- Pd2Ni (space group I4/mmm), (001) surface, 16.3 Å film: PBEsol+SOC work function Φ 5.1 eV
- calcium dioxide (space group C2/c, monoclinic): r²SCAN+D4 calculated largest Eg near the Fermi energy 3.696 eV, calculated gap between the highest occupied and lowest unoccupied levels 3.696 eV
- RuPtAl4 (space group R-3m), (11-20) surface, 6.2 Å film: BEEF-vdW (remark: doubtful: it includes the strain energy of another functional's geometry) surface energy 1.4 J/m^2
- Pd6NiCu (space group P4/mmm), Fe substituting for Ni, 1 in 4: PET-OMat-S (machine-learned potential) substitution energy -0.6 eV
- (1 0 0) intermetallic HfNi₈ surface (space group I4/mmm, tetragonal), film thickness 7.6 Å: vdW-DF-C09 magnetic moment per atom 0.3 μB per atom
- (0001) elemental tantalum surface (space group P6₃/mmc, hexagonal), film thickness 5.0 Å: HSE06 DOS within ~0.2 eV of EF 0.914 states/eV per atom
- Pt₃TiTeSe₇ (space group Cm, monoclinic), freestanding sheet, 1-layer: TASK (remark: doubtful) electron affinity 4.8 eV
- MgTi4N5 (space group Immm), (001) surface, 14.9 Å film: r2SCAN work function Φ 3.2 eV
- ordered Hf₀.₅Ti₀.₅N (space group I4₁/amd, tetragonal): r2SCAN DOS within ~0.4 eV of EF 0.389 states/eV per atom
- Co3Ni (space group Pmmn): optB88-vdW DOS within ~0.2 eV of EF 0.725 states/eV per atom, spin polarization near EF -56.15 %, maximum site-projected spin moment 1.593 μ_B
- Sr2AuCu3As4 (space group P-4m2), P substituting for As (site 1 of 3), 1 in 16: HSE06 DOS within ~0.4 eV of EF 0.282 states/eV per atom
- Hf₃ZrTaS₁₀ (hafnium zirconium tantalum sulfide) (space group P3m1, trigonal), neutral S vacancy (V(S)) (site 4 of 10), calculated in a cell of 45 atoms: r²SCAN+D3(BJ) average nearest-neighbor outward relaxation at the defect site 0.410 Å, maximum atomic displacement in the host lattice 0.437 Å
- avogadrite (potassium borofluoride), (0 1 0) facet, film thickness 8.2 Å: LDA electron affinity 1.9 eV
- LaTaN₂O (space group Pmc2₁, orthorhombic), Lu atom occupying a La lattice site (Lu(La)) (8-fold site), 1 of 8 replaced: r2SCAN substitution energy 0.5 eV
- Al₂B₄SbAs₅ (space group Cm, monoclinic): BEEF-vdW (remark: doubtful: it includes the strain energy of another functional's geometry) ΔHf 0.1 eV atom⁻¹
- CsScS2 (space group P63/mmc), (11-20) surface, 7.7 Å film: HSE06 electron affinity 1.5 eV
- Ir3Si (space group I4/mcm), (101) surface, 10.9 Å film: r2SCAN DOS within ~0.2 eV of EF 0.707 states/eV per atom
- Ba2AlTaO6 (space group Fm-3m), neutral Ta-on-Al antisite, 40-atom cell: r²SCANh calculated largest Eg near the Fermi energy 3.657 eV, calculated gap between the highest occupied and lowest unoccupied levels 0.000 eV
- ZrTa2Nb3 (space group P4/mmm), neutral N interstitial, 24-atom cell: r2SCAN DOS within ~0.4 eV of EF 1.233 states/eV per atom
- intermetallic Ir₃Co₂ (space group R3̄m, rhombohedral): PBEsol average volume per atom 13 A^3/atom
- intermetallic BaGa (space group I4/mmm, tetragonal): optB88-vdW (remark: doubtful: the cells may differ in a second way, such as a distortion that only some of them made, so their differences needn't come from the stated change) DOS within ~0.4 eV of EF 0.752 states/eV per atom
- La₂AlSi (lanthanum aluminum silicide) (space group P2₁/m, monoclinic), (1 1 0) facet, film thickness 10.0 Å: HISS calculated band-gap energy 0.0 eV
- intermetallic FePtCu (space group Imm2, orthorhombic): PBEsol DOS within ~0.2 eV of EF 0.583 states/eV per atom, average vF 4.480 10⁵ m/s, spin polarization near EF -44.22 %, maximum site-projected spin moment 2.902 μ_B
- ordered Mg₀.₅Zn₀.₅TlF₃ (space group P4/mmm, tetragonal): LDA ΔHf -2.6 eV atom⁻¹